Calculated properties

Task: estimate the DFT (PBEsol) result for cubic Rb2SiF6 (space group Fm-3m, cubic) (in the K2SiF6 lattice) (remark: doubtful).
Answer: harmonic mean of the directional hole effective masses 6.519 m_0

Q: What does DFT (PBE) give for monoclinic ZrO2 (space group P21/c, monoclinic) (pressure: 12 GPa)?
A: The harmonic mean of the directional hole effective masses is 2.090 m_0.

Task: estimate the SCAN result for trigonal InAlP2 (space group P3m1, trigonal) (ε_biax = -1.5% in the (0001) plane).
Answer: harmonic mean of the directional hole effective masses 0.330 m_0, E_strained − E_unstrained 5.634 meV/atom and average in-plane stress (σxx + σyy)/2 (tensile > 0) -2.737 GPa

Task: estimate the SCAN result for scheelite-type ZrSiO4.
Answer: harmonic mean of the directional hole effective masses 1.509 m_0

Task: estimate the DFT (PBEsol) result for monoclinic YScTa2O8 (space group P2, monoclinic) (remark: doubtful).
Answer: harmonic mean of the directional hole effective masses 2.753 m_0

Task: estimate the DFT (PBEsol) result for Li3Sb (space group Fm-3m) (+0.8% uniaxial strain along [110]).
Answer: harmonic mean of the directional hole effective masses 0.272 m_0, Voigt–Reuss–Hill shear modulus 27.39 GPa, VRH-averaged elastic modulus E 64.50 GPa, E_strained − E_unstrained 0.195 meV/atom and uniaxial stress (tension positive) 0.498 GPa

Task: estimate the WC result for fluorite CdF2 (pressure: 5 GPa).
Answer: harmonic mean of the directional hole effective masses 2.748 m_0

Task: estimate the r²SCAN+D4 result for cubic K4ICl3 (space group Pm-3m, cubic).
Answer: harmonic mean of the directional hole effective masses 1.347 m_0, Voigt–Reuss–Hill shear modulus 9.14 GPa, VRH-averaged elastic modulus E 23.27 GPa, enthalpy of mixing ΔH_mix from the Fm-3m end members KCl and KI 49.59 meV/atom, νH 0.273 and longitudinal sound velocity vl (polycrystalline) 3.544 km s⁻¹

Task: estimate the DFT (PBEsol) result for alpha-B6O (-3% (0001) biaxial strain, out-of-plane dimension fixed) (remark: doubtful).
Answer: harmonic mean of the directional hole effective masses 0.554 m_0

Task: estimate the DFT (LDA) result for tetragonal CdPbS2 (space group P-4m2, tetragonal).
Answer: harmonic mean of the directional hole effective masses 0.753 m_0

Task: estimate the DFT (LDA) result for 2H-LiNbS2 (pressure: 12 GPa).
Answer: harmonic mean of the directional hole effective masses 0.496 m_0

Task: estimate the DFT (r2SCAN) result for w-BN (pressure: 7.5 GPa).
Answer: harmonic mean of the directional hole effective masses 0.666 m_0

Task: estimate the DFT (LDA) result for chalcopyrite LiGaTe2 (pressure: 2 GPa).
Answer: harmonic mean of the directional hole effective masses 0.317 m_0

In experiments on GeTe (R3m), the hole mass is 0.3 m_e (2e+20 carriers per cm³, density-of-states).
Q: What does DFT (PBEsol) give for α-GeTe (space group R3m, rhombohedral) (+1.6% (0001) biaxial strain, out-of-plane dimension fixed) (remark: doubtful)?
A: The harmonic mean of the directional hole effective masses is 0.161 m_0.

Task: estimate the DFT (PBE) result for half-Heusler TiNiSn.
Answer: harmonic mean of the directional hole effective masses 0.928 m_0

When TiO2 (anatase, I41/amd) at ambient pressure is measured, the hole mass is 0.8 m_e.
Task: estimate the DFT (r2SCAN) result for anatase (TiO2) (pressure: 7.5 GPa).
Answer: harmonic mean of the directional hole effective masses 1.411 m_0

Q: What does DFT (PBEsol) give for zinc-blende AlP (space group F-43m) (+2% uniaxial strain along [001], other dimensions held)?
A: The harmonic mean of the directional hole effective masses is 0.339 m_0, the E_strained − E_unstrained is 3.148 meV/atom and the uniaxial stress (tension positive) is 2.527 GPa.

Task: estimate the DFT (PBEsol) result for tetragonal MgZn2O3 (space group I-4m2, tetragonal) (uniaxial strain ε = +1.5% along [001]).
Answer: harmonic mean of the directional hole effective masses 0.682 m_0, Voigt–Reuss–Hill shear modulus 41.17 GPa, VRH-averaged elastic modulus E 112.2 GPa, stiffness matrix element C11 213.6 GPa and stiffness matrix element C12 72.56 GPa

Task: estimate the mBJ result for wurtzite AlN (space group P63mc) (+1% uniaxial strain along [11-20]).
Answer: harmonic mean of the directional hole effective masses 0.746 m_0

Q: What does DFT (r2SCAN) give for cubic HfNiGe (space group F-43m, cubic) (-3.6% (001) biaxial strain, out-of-plane dimension fixed)?
A: The harmonic mean of the directional hole effective masses is 0.489 m_0, the E_strained − E_unstrained is 56.46 meV/atom and the average in-plane stress (σxx + σyy)/2 (tensile > 0) is -16.44 GPa.

Q: What does DFT (PBEsol) give for rhombohedral HfSiC2 (space group R3m, rhombohedral) (ε_biax = -1.2% in the (0001) plane) (remark: doubtful)?
A: The harmonic mean of the directional hole effective masses is 1.151 m_0.

Q: What does WC give for rock-salt BaTe (space group Fm-3m) (-1% biaxial strain in the (110) plane)?
A: The harmonic mean of the directional hole effective masses is 0.365 m_0.

Task: estimate the DFT (PBEsol) result for InAl2PAs2 (space group P3m1).
Answer: harmonic mean of the directional hole effective masses 0.193 m_0

Q: What does DFT (LDA) give for cubic BaSr3S4 (space group Pm-3m, cubic)?
A: The harmonic mean of the directional hole effective masses is 0.522 m_0.

When unstrained ZnS (zincblende, F-43m) is measured, the hole mass is 0.59 m_e (300 K).
Q: What does DFT (PBEsol) give for zinc blende ZnS (space group F-43m, cubic) (uniaxial strain ε = -1.5% along [001])?
A: The harmonic mean of the directional hole effective masses is 0.396 m_0, the E_strained − E_unstrained is 0.822 meV/atom and the uniaxial stress (tension positive) is -0.849 GPa.

Task: estimate the DFT (LDA) result for tetragonal Al2PSb (space group P-4m2, tetragonal) (uniaxial strain ε = +0.75% along [001]).
Answer: harmonic mean of the directional hole effective masses 0.235 m_0, E_strained − E_unstrained 0.283 meV/atom and uniaxial stress (tension positive) 0.518 GPa

When CuI (F-43m) is measured, the hole mass is 1.4 m_e (from emission band temperature shift, exciton-electron collision emission), the C11 is 45.1 GPa (sphalerite), the C12 is 30.7 GPa (sphalerite) and the C44 is 18.2 GPa (sphalerite).
Q: What does DFT (PBEsol) give for γ-CuI (space group F-43m)?
A: The harmonic mean of the directional hole effective masses is 0.370 m_0, the Voigt–Reuss–Hill shear modulus is 16.57 GPa, the VRH-averaged elastic modulus E is 44.71 GPa, the stiffness matrix element C11 is 62.02 GPa, the stiffness matrix element C12 is 42.95 GPa and the stiffness matrix element C44 is 24.00 GPa.

Q: What does vdW-DF-cx give for antifluorite Li2Se?
A: The harmonic mean of the directional hole effective masses is 0.592 m_0.

Q: What does WC give for Rb4IF3 (space group Pm-3m)?
A: The harmonic mean of the directional hole effective masses is 1.079 m_0.

Task: estimate the rSCAN result for YAlN2 (space group P3m1).
Answer: harmonic mean of the directional hole effective masses 1.951 m_0

When SiC (4H, P63mc) at ambient pressure is measured, the hole mass is 1 m_e (density-of-states).
Task: estimate the DFT (PBEsol) result for trigonal SiC (space group P3m1, trigonal) (pressure: 7.5 GPa).
Answer: harmonic mean of the directional hole effective masses 0.583 m_0

Q: What does DFT (PBE) give for trigonal AlBN2 (space group P3m1, trigonal) (-2.25% uniaxial deformation along [1-100], cell otherwise fixed)?
A: The harmonic mean of the directional hole effective masses is 0.844 m_0, the E_strained − E_unstrained is 6.194 meV/atom and the uniaxial stress (tension positive) is -10.32 GPa.